Calculated properties

ScTiN2 [Fd-3m]
functional: r²SCAN
ΔEf: -2.1 eV atom⁻¹

double perovskite Sr2CaReO6
functional: r²SCAN
volumetric mass density: 6.00 g/cm3
decomposition energy ΔEd (compound minus competing phases): -22 meV per atom
energy of cohesion: 5.78 eV atom⁻¹
total density of states (TDOS) at EF: 0.12 per eV per atom

Fe5Co8Ge3 [Pm-3m]
functional: r²SCAN
ΔEf: -0.2 eV atom⁻¹

K2Co(CO3)2 [P21]
functional: r²SCAN+rVV10
volumetric mass density: 3.19 g/cm3
decomposition energy ΔEd (compound minus competing phases): 32 meV per atom
energy of cohesion: 5.26 eV atom⁻¹

Fe3VS4 [Cc]
functional: r²SCAN+rVV10
mean atomic volume: 15 Å^3/atom

LiAuI2 [C2/m]
functional: HSE06
theoretical minimum direct band gap: 3.41 eV

Rb2MoO4 [R3m]
functional: r²SCANh
net magnetization: 0.0 μB/atom

DyLuS2 [P4/mmm]
functional: r²SCAN
remark: 4f moments left out
net magnetization: 0.0 μB/atom

Yb3Al2O5F2 [I4/mmm]
functional: r²SCAN
ΔEf: -3.4 eV atom⁻¹

CaPb2OsO6 [P21/c]
functional: r²SCAN
ΔEf: -1.7 eV atom⁻¹

Ag2SrTa2O7 [C2/m]
functional: HSE06
theoretical minimum direct band gap: 2.97 eV

Ra(N3)2 [C2/m]
functional: r²SCAN
ΔEf: -0.1 eV atom⁻¹

KSiBO4 [P31c]
functional: HSE06
theoretical minimum direct band gap: 7.27 eV
volumetric mass density: 2.88 g/cm3
decomposition energy ΔEd (compound minus competing phases): 32 meV per atom

CaMn2Cl6 [C2/m], double counting: following, kelvin: 600
functional: PBEsol+DMFT at 600 K, paramagnetic
maximum single-axis long-lived local moment of the paramagnetic phase from DMFT: 4.9 μB
maximum DMFT instantaneous local moment √⟨m_z²⟩: 4.87 μB

MnMoO4F2 [P1]
functional: r²SCAN+U
net magnetization: 0.0 μB/atom

AuICl [C2/c]
functional: r²SCAN
ΔEf: -0.2 eV atom⁻¹

Li2AuSb [C2/c]
functional: HSEsol
volumetric mass density: 7.82 g/cm3

Fe4OsRh3 [Im-3m]
functional: r²SCAN
volumetric mass density: 11.15 g/cm3
energy of cohesion: 5.49 eV atom⁻¹
total density of states (TDOS) at EF: 0.522 per eV per atom

Rb3La2Sb3 [Pmmn]
functional: HSE06
theoretical minimum direct band gap: 1.00 eV

VMnSi4 [P4/mmm]
functional: PBE
volumetric mass density: 4.94 g/cm3
decomposition energy ΔEd (compound minus competing phases): 52 meV per atom
energy of cohesion: 4.97 eV atom⁻¹
total density of states (TDOS) at EF: 0.39 per eV per atom

(C2H8N)2(Br2)Br2 [Pbam]
functional: revPBE+D3
volumetric mass density: 2.00 g/cm3

BaAg2TiSe4 [Ama2]
functional: HSE06
theoretical band gap Eg: 1.9 eV

WMoB [Cmcm]
functional: r²SCAN
net magnetization: 0.0 μB/atom

CeCu3Al6 [P-6m2]
functional: PBE
largest site-resolved magnetic moment: 0.54 μB
magnetization: 0.05 T
magnitude of the spin polarisation P at the Fermi energy: 41 %
magnetic energy difference ΔE = E_other − EFM (lowest-energy other order): 2 meV per magnetic atom